Q: What does r²SCAN give for Na2VO3 (Pnma)?
A: The maximum atom-resolved spin moment is 1.020 μ_B.